Simulation summary

Within LAK, orthorhombic TiHfSrBaO6 [Pmmm, #47] (remark: doubtful: it includes the strain energy of another functional's geometry) is found to have an energy of mixing from BaSrTi2O6 and BaSrHf2O6 in the P4/mmm structure of 9.037 meV/atom.